chalcopyrite InGaP2 (space group I-42d), (101) surface by r2SCAN+rVV10 => surface energy 1.2 J/m2
intermetallic ScCrMn (space group Amm2) by GGA-PBEsol => density 6.08 g/cm³, energy above competing phases 47 meV/atom, states at Fermi level 0.90 per eV per atom
Sc2(CN2)3 (space group R-3c) by BSE on r2SCAN => linear dichroism of the N K edge 3.02 Mb, depth of the N K edge's first peak under the conduction band by the Bethe-Salpeter equation 0.6 eV
ZrReGe (space group P-62m) by r²SCAN => density 11.62 g/cm³, energy above competing phases -40 meV/atom, cohesive energy 6.33 eV/atom, states at Fermi level 0.25 per eV per atom
SmMnSbO (space group P4/nmm) by r²SCAN => volume 20 Å³/atom
Co3Sn2S2 (space group R-3m) by r²SCAN => resistivity times mean free path 65.4 10⁻¹⁶ Ω m², resistivity times mean free path, along the best axis 64.2 10⁻¹⁶ Ω m², resistivity times mean free path, along the worst axis 67.8 10⁻¹⁶ Ω m², spin polarisation of the current, negative for the minority spin 100 %
Al5As3Se3 (space group Pmm2) by r²SCAN => electronic permittivity by r2SCAN 6.69
intermetallic Fe4CoAl5 (space group P4/mmm), (103) slab by r²SCAN => work function 4.4 eV
scandium tantalum germanide (ScTaGe) (space group I4/mmm) by r²SCAN => density 8.74 g/cm³, energy above competing phases 23 meV/atom, cohesive energy 5.93 eV/atom, states at Fermi level 0.67 per eV per atom
CaGa2 (space group P63/mmc) by optB86b-vdW => density 4.76 g/cm³, energy above competing phases -40 meV/atom, states at Fermi level 0.13 per eV per atom
intermetallic Hf2Pt3 (space group Cmcm) by r2SCAN+rVV10 => ratio of the second-greatest to the greatest of the three principal plasma energies 0.97, share of sunlight that a flat surface absorbs 51 %, transmittance of daylight through a film 10 nm thick 40 %, plasmonic quality −ε1/ε2 at 633 nm 0.00, reflectance at 633 nm 35 %, contrast of the reflectance between polarisations at 633 nm 7 points
zirconium titanium carbide (Zr2TiC3) (space group P-3m1) by r²SCAN => bulk modulus 237 GPa
LaIrPdGe2 (space group P4/nmm) by r2SCAN with the coupling to phonons => Sommerfeld coefficient γ in r2SCAN 10.49 mJ/(mol K²)
1T-TiSe2, (0001) slab by r²SCAN => surface energy 0.0 J/m2
Ti5ON4 (space group Immm) by r²SCAN => net moment 0.0 μB/atom
LaPt2B2C (space group I4/mmm) by r²SCAN => width of the hyperbolic range of photon energy 0.00 eV, chroma C* 5, lightness L* 71, redness a* 0.00, yellowness b* 5, least plasma energy over polarisations 4.67 eV
PbGeS2 (space group Pmc21) by Meep, on r2SCAN+rVV10 with the gap of HSE06 => wire-grid extinction ratio at 193 nm 20.4 dB, wire-grid transmittance at 193 nm 33 %
Pr2O2Te (space group I4/mmm) by HSE06 => static permittivity 20
copper beryllium gallium telluride (CuBe2GaTe4) (space group I-42m) by Boltzmann equation in r2SCAN+rVV10 => share of the lattice thermal conductivity that is tunnelling between modes at 300 K by the Boltzmann equation in r2SCAN 0.32 %, ratio of the best direction's lattice thermal conductivity to the worst's at 300 K by the Boltzmann equation in r2SCAN 1.19, lattice thermal conductivity in its worst direction at 300 K by the Boltzmann equation in r2SCAN 18.94 W/(m K), mean width of the phonons, as a share of their frequency, in r2SCAN with dispersion forces at 300 K 0.6 %, mean lattice thermal conductivity at 300 K by the Boltzmann equation in r2SCAN 21.37 W/(m K)
CdZn4Se4S (space group Imm2) by AMSET without the carriers' screening of phonons (r2SCAN's bands fitted to HSE06's, with spin-orbit coupling) => share of polar phonons in the pure crystal's scattering of electrons at 900 K 96 %, ratio of the best axis's peak power factor with electrons at 900 K by AMSET to the worst axis's at that doping 1.0, peak power factor with electrons at 900 K by AMSET along the best axis 4.9 μW/(cm K²), conductivity with 10¹⁹ electrons per cm³ at 900 K by AMSET 104 S/cm, mobility with 10¹⁹ electrons per cm³ at 900 K by AMSET 65 cm²/(V s)
La5B2N6 (space group C2/m), (010) slab by r²SCAN => surface energy 1.2 J/m2
hafnium zirconium nitride (Hf2ZrN4) (space group Pnma) by r2SCAN+rVV10 => bulk modulus 218 GPa
titanium tantalum silicide (TiTaSi4) (space group Amm2) by r²SCAN => volume 14 Å³/atom
HfSi2O6 (space group C2/c) by r²SCAN => volume 13 Å³/atom